Simulation summary

| formula | case | functional | remark | result |
|---|---|---|---|---|
| amino-functionalized HfO$_{2}$(001) (monoclinic phase, μ-NH$_{2}$ coverage 3.8/nm², μ-OH coverage 3.8/nm²) | reaction C4H9S* + H* → BuSH at a full inhibitor layer of butanethiol (bound by BuSH + NH2* → C4H9S* + NH3; 3.8 per nm²), lateral cell area: 1.06 nm² | transition-state theory on rev-vdW-DF2//r²SCAN+rVV10 | r2SCAN+rVV10 missed its lab check on layers' densities and losses; the slab has a lower form | E$_{a}$ for desorption of the gaseous product (Arrhenius, 250 °C) 0.97 eV; log10 of the rate coefficient for desorption of the gaseous product in s⁻¹ at 250 °C 8.5 |
| methylated amorphous SiO$_{2}$ with 2.8 × 10¹⁴ Si-CH$_{3}$/cm² and 1.4 × 10¹⁴ OH/cm² (SiOCH model) | reaction OH* + PhPO3H2 → C6H6O3P* + H2O (PhPO3H2 = phenylphosphonic acid), lateral cell area: 1.45 nm² | r²SCAN+rVV10 | one patch of a glass that a learned potential made; the slab may have a lower form | length of the Si-O bond created by the reaction, measured in the product 1.63 angstrom |
| clean (0001) facet of Ru | reaction Hf(NMe2)4 → C8H23HfN4* + H* (by C-H scission; Hf(NMe2)4 = tetrakis(dimethylamido)hafnium) at a full inhibitor layer of octylphosphonic acid (bound by OctPO3H2 → PC8H18O3* + ½ H2; 5.7 per nm²), cell footprint 1.57 nm², gas pressure set to 10 Pa | transition-state theory on rev-vdW-DF2//r²SCAN+rVV10 | not checked against measurements; a structure isn't fully relaxed; a surface atom is drawn up, over an unknown barrier; from a constrained structure, not a true saddle; with estimated vibrations | log10 of the first-order rate constant for reaction of the adsorbed species, in s⁻¹, at 250 °C -85.6 |
| bare TiN(100) slab | reaction [C9H15N2]* + Ru(tmm)(CO)3 → [C9H15N2]Ru(tmm)(CO)2* + CO (Ru(tmm)(CO)3 = tricarbonyl(trimethylenemethane)ruthenium) at a full inhibitor layer of 1,3-diisopropylimidazol-2-ylidene (bound by IiPr → C9H15N2* + ½ H2; 1.7 per nm²), less one molecule per cell,, lateral cell area: 1.78 nm² | rev-vdW-DF2//r²SCAN+rVV10 | not checked against measurements; a lower path may exist; from a constrained structure, not a true saddle; other bonds change too; the true top may be higher | transition-state level, with the zero of energy at the separated reactants 1.94 eV; ΔE‡ (from the adsorbed state) 2.92 eV |
| dimerized Si(100)-(2×1) slab bearing one NH$_{2}$ per dimer along one side of the row and one H per dimer along the other | reaction Si-H* + Ru(dmbd)(CO)3 → Si-Ru(CO)3(dmbd·H)* (Ru(dmbd)(CO)3 = tricarbonyl(2,3-dimethylbutadiene)ruthenium), lateral cell area: 1.18 nm² | r²SCAN+rVV10 | not checked against measurements | reaction energy before product desorption, relative to the separated reactants -0.17 eV |
| a-Al$_{2}$O$_{3}$ with an OH site density of 7.2 sites/nm² | diethylzinc adsorbed on a full inhibitor layer of aniline (bound by aniline + OH* → C6H6N* + H2O; 4.5 per nm²), less one molecule per cell,, lateral cell area: 1.11 nm² | transition-state theory on rev-vdW-DF2//r²SCAN+rVV10 | not checked against measurements; crowded by its periodic images; one patch of a glass that a learned potential made; the slab has a lower form; with estimated vibrations | log10 of the rate coefficient for molecular desorption in s⁻¹ at 150 °C 12.5 |
| clean (111) facet of Ir | Mo(CO)6 adsorbed, lateral cell area: 1.02 nm² | optB88-vdW//r²SCAN+rVV10 | not checked against measurements | E$_{ads}$ of the molecule (negative = bound) -0.50 eV |
| NH$_{2}$/NH-terminated amorphous Si$_{3}$N$_{4}$ (4.3 NH$_{2}$/nm², 4.3 NH/nm²) | reaction N-H* + Mn(iPr-amd)2 → N-Mn(iPr-amd)* + HiPr-amd (Mn(iPr-amd)2 = bis(N,N'-diisopropylacetamidinato)manganese), lateral cell area: 2.33 nm² | optB88-vdW//r²SCAN+rVV10 | r2SCAN+rVV10 missed its lab check on barriers; a higher saddle may lie on the way; its edge-sharing tetrahedra may be unusually reactive; one patch of a glass that a learned potential made; the adsorbed molecule has a nearly broken bond; the slab has a lower form | ΔE‡ (from the adsorbed state) 0.18 eV |
| bare CoSi$_{2}$(111) with the surface stacking sequence Si/Co/Si | reaction Ru(tmm)(CO)3 → Ru(tmm)(CO)2* + CO* (Ru(tmm)(CO)3 = tricarbonyl(trimethylenemethane)ruthenium) at a full inhibitor layer of (dimethylamino)trimethylsilane (bound by SiMe3(NMe2) → SiC5H14N* + H*; 2.7 per nm²), cell footprint 1.10 nm², gas pressure set to 10 Pa | transition-state theory on rev-vdW-DF2//r²SCAN+rVV10 | not checked against measurements; a higher saddle may lie on the way; a spectator ligand has slipped on or left its metal; from a constrained structure, not a true saddle; the top may be a constrained point on the way into the layer; with estimated vibrations | k$_{B}$ T² d ln k/dT for the reaction from the adsorbed state at 250 °C 2.29 eV; log10 of the first-order rate constant for reaction of the adsorbed species, in s⁻¹, at 250 °C -11.4; base-10 logarithm of the reverse rate coefficient in s⁻¹ at 250 °C 12.3; log10 of the forward turnover frequency in s⁻¹ at 250 °C, neglecting the reverse reaction -21.7 |
| native oxide of Co metal (wurtzite CoO(0001) model, 5.7 bridging OH groups per nm²) | reaction O-[C6H11]* + MoO2Cl2 → O-MoOCl2(O[C6H11])* at a full inhibitor layer of 3-hexyne (bound by hexyne + H* → C6H11*; 2.8 per nm²), less one molecule per cell,, lateral cell area: 1.40 nm² | rev-vdW-DF2//r²SCAN+rVV10 | not checked against measurements; other bonds change too; this method nearly closes the oxide's gap | reaction energy before product desorption, relative to the separated reactants -1.51 eV |
| Cu(100) with 0.5 ML Cl in fourfold hollows, c(2×2) | HfCl4 adsorbed, cell footprint 1.01 nm², gas pressure set to 10 Pa | transition-state theory on r²SCAN+rVV10 | not checked against measurements | log10(θ) at adsorption-desorption equilibrium for the intact molecule, 250 °C, reactions ignored -8.7 |
| clean (110) facet of Mo | reaction MoCl5 → MoCl4* + Cl* at a full inhibitor layer of CF3C2H4SH (bound by CF3C2H4SH → C3H4SF3* + ½ H2; 5.9 per nm²), cell footprint 1.54 nm², gas pressure set to 10 Pa | transition-state theory on rev-vdW-DF2//r²SCAN+rVV10 | not checked against measurements; from a constrained structure, not a true saddle; the top may be a constrained point on the way into the layer; with estimated vibrations | log10 of the first-order rate constant for reaction of the adsorbed species, in s⁻¹, at 400 °C -31.3 |
| bare W(110) | reaction Hf(NMe2)4 → C8H23HfN4* + H* (by C-H scission; Hf(NMe2)4 = tetrakis(dimethylamido)hafnium) at a full inhibitor layer of pentanenitrile (bound by BuCN → C5H8N* + ½ H2; 2.7 per nm²), less one molecule per cell,, 1.48 nm² cell, gas at 10 Pa | transition-state theory on rev-vdW-DF2//r²SCAN+rVV10 | not checked against measurements; an unconfirmed saddle; with estimated vibrations | log10 of the reaction probability at 250 °C -6.4 |
| GaN(0001) slab in which three of every four top gallium atoms carry OH and the fourth carries H$_{2}$O | full inhibitor layer of aniline (bound by aniline + OH* → C6H6N* + H2O), surface cell area 1.05 nm², 2.9 molecules nm⁻² | HSE06-D3(BJ)//r²SCAN+rVV10 | r2SCAN+rVV10 missed its lab check on layers' densities and losses; sensitive to the site; some protons have moved; the slab has a lower form; this layer may not form | mean reaction energy per molecule -0.04 eV |
| pristine cubic TaN(100), distorted | reaction Ta(NMe2)5 → Ta(NMe2)4* + NMe2* (Ta(NMe2)5 = pentakis(dimethylamido)tantalum) at a full inhibitor layer of acetic acid (bound by AcOH → C2H3O2* + ½ H2; 5.2 per nm²), cell footprint 1.54 nm², gas pressure set to 10 Pa | transition-state theory on r²SCAN+rVV10 | not checked against measurements; from a constrained structure, not a true saddle; its electronic state is in doubt; the final products' energy is unknown; the ideal slab's distortion is peculiar to this cell; with estimated vibrations | log10(r$_{net}$ / s⁻¹) per site at 150 °C, competing reactions neglected -50.5; log10(r$_{net}$ / s⁻¹) per site at 250 °C, competing reactions neglected -41.9; log10(r$_{net}$ / s⁻¹) per site at 350 °C, competing reactions neglected -36.1 |
| hydroxylated rutile SnO$_{2}$ (110) slab with 4.7 terminal OH/nm² and 4.7 bridging OH/nm² | reaction O-[C3H9Si]* + MoO2Cl2 → O-MoO2Cl* + [C3H9Si]Cl at a full inhibitor layer of (dimethylamino)trimethylsilane (bound by SiMe3(NMe2) + H* → SiC3H9* + C2H7N; 2.3 per nm²), lateral cell area: 1.29 nm² | r²SCAN+rVV10 | not checked against measurements; sensitive to the slab's thickness | reaction energy before product desorption, relative to the separated reactants -0.45 eV; reaction energy to the fully separated products, referenced to the separated reactants -0.07 eV |